Computed values

According to HSE06, rhombohedral Y<sub>8</sub>CTe<sub>4</sub>Se<sub>3</sub> (R-3m, rhombohedral) has a density of states within about 0.4 eV of the Fermi energy of 0.298 states/eV per atom.
According to r2SCAN, a W<sub>Nb</sub> center (site 1 of 3) in monoclinic Ta<sub>5</sub>Nb<sub>3</sub>C<sub>4</sub> (Cm, monoclinic) (16.7% W substitution) has a lattice constant a of 11.24 Å, a length of lattice vector b of 3.112 Å, a c-axis lattice parameter of 10.78 Å, an average bond length at the dopant site (3 nearest neighbors) of 2.144 Å and a relative change in volume per atom of -0.897 %.
According to PBEsol, a (110) slab of tetragonal TaPd (P4/nmm, tetragonal) (d<sub>slab</sub> = 9.3 Å) has a density of states within about 0.2 eV of the Fermi energy of 0.833 states/eV per atom.
According to r2SCAN, monoclinic NiPtLi<sub>12</sub> (P2/m, monoclinic) (remark: doubtful: it includes the strain energy of another functional's geometry) has a ΔH<sub>f</sub> of -0.1 eV/atom.
According to r2SCAN, monoclinic Mg<sub>6</sub>Cd<sub>2</sub>Zn<sub>4</sub>Te<sub>9</sub>S<sub>3</sub> (Pm, monoclinic) has a directional harmonic mean hole mass ⟨1/m<sub>h</sub>*⟩⁻¹ of 0.394 m₀.
According to HSE06, a (001) slab of tetragonal CaCo<sub>4</sub>In<sub>6</sub> (I-42m, tetragonal) (d<sub>slab</sub> = 9.5 Å) (remark: doubtful: it includes the strain energy of another functional's geometry) has a surface energy of 1.1 J m⁻².
According to mBEEF, a (110) slab of orthorhombic Sr<sub>2</sub>Ni<sub>3</sub> (Cmce, orthorhombic) (d<sub>slab</sub> = 6.7 Å) has a work function φ of 2.8 eV.
According to HSE06, an Au<sub>Cu</sub> center in delafossite ScCuO<sub>2</sub> (R-3m, rhombohedral) (6.25% Au substitution) has a lattice constant a of 3.224 Å, a c-axis lattice parameter of 17.13 Å, an average bond length at the dopant site (2 nearest neighbors) of 1.978 Å and a relative change in volume per atom of 0.509 %.
According to r2SCAN, a (11-20) slab of trigonal SrLaAg<sub>2</sub>Ge<sub>2</sub> (P-3m1, trigonal) (d<sub>slab</sub> = 4.5 Å) has a mean nearest-neighbour (NN) spacing of 2.774 Å, a distance between the top and bottom atomic planes of the slab of 2.681 Å and a minimum atomic pair distance r<sub>min</sub> of 2.624 Å.
At the SOGGA level, a (100) slab of orthorhombic Pd<sub>3</sub>In<sub>2</sub>Sb (Cmcm, orthorhombic) (d<sub>slab</sub> = 12.2 Å) shows a work function φ of 4.3 eV.
According to vdW-DF-cx, an In<sub>i</sub><sup>0</sup> center in tetragonal LaAgIn<sub>5</sub> (P4/mmm, tetragonal) (relative to the pure elements, supercell of 28 atoms) (remark: doubtful: it includes the strain energy of another functional's geometry) has a defect formation enthalpy ΔH<sub>f</sub> of 0.4 eV.
According to HSE03, a nanosheet of triclinic SbBO<sub>3</sub> (P-1, triclinic) (N = 4 layers) has an E<sub>vac</sub> − E<sub>VBM</sub> of 6.4 eV.
At the r2SCAN level, the (110) surface of HfPd4Zn5 (P4/mmm) (6.5 Å film) shows a work function φ of 4.5 eV.
According to PET-OMat-S (machine-learned potential), monoclinic Mg<sub>4</sub>Cd<sub>4</sub>S<sub>2</sub>AsTe<sub>5</sub> (P2, monoclinic) (mid pair) has a pair interaction energy (negative = attractive) of 0.641 eV.
At the r2SCAN level, an Ir<sub>Pt</sub> center (site 3 of 5) in tetragonal Mn<sub>3</sub>Pt<sub>12</sub>Ga (P4/mmm, tetragonal) (8.33% Ir substitution) shows a density of states within about 0.4 eV of the Fermi energy of 0.629 states/eV per atom, a spin polarization near the Fermi level of 19.28 %, a total spin magnetic moment of the cell of 12.93 μB and a maximum local spin moment of 3.993 μB.
At the r2SCAN level, an Ir<sub>Hf</sub><sup>0</sup> center (14-fold site) in trigonal Hf<sub>6</sub>IrSb<sub>2</sub> (P31m, trigonal) (relative to the pure elements, supercell of 27 atoms) shows a defect formation enthalpy ΔH<sub>f</sub> of 1.1 eV.